Task: estimate the r2SCAN+rVV10 result for SrScCuTe3 [Cmcm].
Answer: energy of formation -1.31 eV/atom

Task: estimate the HSE06 result for Rh2Sn3 [P63/mmc] (remark: doubtful: it includes the strain energy of another functional's geometry).
Answer: energy of formation -0.54 eV/atom

Q: What does rVV10 give for a two-dimensional crystal of Mo4ReS9Te [Cm] (1 ML)?
A: The energy of formation is -0.67 eV/atom.

Q: What does SevenNet-0 (machine-learned potential) give for Ba2SrCaTi4O12 [I4mm]?
A: The energy of formation is -3.14 eV/atom.

Q: What does vdW-DF3-opt1 give for a two-dimensional crystal of As3Se4 [R-3m] (1 ML)?
A: The energy of formation is 0.00 eV/atom.

Q: What does vdW-DF3-opt2 give for Hf3Zr3GaBi2 [P-62m] (remark: doubtful: it includes the strain energy of another functional's geometry)?
A: The energy of formation is -0.42 eV/atom.

Q: What does PBEsol give for Ca8Pd6CuAg [Fmm2]?
A: The energy of formation is -0.53 eV/atom.

Q: What does r2SCAN give for HfAgAu7 [Fmm2]?
A: The energy of formation is -0.17 eV/atom.

Task: estimate the r2SCAN+D3(BJ) result for a two-dimensional crystal of TaSn3S2Se6 [P2/m] (1 ML).
Answer: energy of formation -0.49 eV/atom

Task: estimate the MACE-MPA-0 (machine-learned potential) result for BaAg2SnTe2SSe [P1].
Answer: energy of formation -0.65 eV/atom

Q: What does MS-B86bl give for Mg2CdY3PtCu2 [Amm2]?
A: The energy of formation is -0.47 eV/atom.

Q: What does r2SCAN+SOC give for RaAg2SnSe4 [I222] (remark: doubtful: it includes the strain energy of another functional's geometry)?
A: The energy of formation is -0.85 eV/atom.

Q: What does r2SCAN give for MgCd2HgSeTe3 [P1]?
A: The energy of formation is -0.62 eV/atom.

Task: estimate the BEEF-vdW result for Au2Ag7Ga2 [C2/m] (remark: doubtful: it includes the strain energy of another functional's geometry).
Answer: energy of formation 0.01 eV/atom

Q: What does PBEsol give for Mg6SeS5 [Pm]?
A: The energy of formation is -1.38 eV/atom.

Q: What does optB88-vdW give for La3Ag2Al7 [R-3m] (remark: doubtful: it includes the strain energy of another functional's geometry)?
A: The energy of formation is -0.50 eV/atom.

Task: estimate the AM05 result for Ba2SrCaSe4 [P2/m] (remark: doubtful: it includes the strain energy of another functional's geometry).
Answer: energy of formation -2.00 eV/atom

Task: estimate the rMS-RPBEl result for ZrTi2Ir2RhIn3 [Amm2] (remark: doubtful: it includes the strain energy of another functional's geometry).
Answer: energy of formation -0.58 eV/atom

Q: What does HSE06 give for Ni2AgSn [Ama2] (remark: doubtful: it includes the strain energy of another functional's geometry)?
A: The energy of formation is 0.03 eV/atom.

Q: What does PET-OMat-S (machine-learned potential) give for Cu4Si [I4/m]?
A: The energy of formation is -0.05 eV/atom.

Task: estimate the HSE06 result for Ta6Ni7 [R-3m] (remark: doubtful: it includes the strain energy of another functional's geometry).
Answer: energy of formation -0.16 eV/atom

Task: estimate the LDA result for LaYGeSe [R3m] (remark: doubtful: it includes the strain energy of another functional's geometry).
Answer: energy of formation -1.43 eV/atom

Q: What does PBEsol give for MgSc2Se [R-3m]?
A: The energy of formation is -0.80 eV/atom.

Q: What does HSE06 give for TiRu3Al2 [P4/mmm] (remark: doubtful: it includes the strain energy of another functional's geometry)?
A: The energy of formation is -0.93 eV/atom.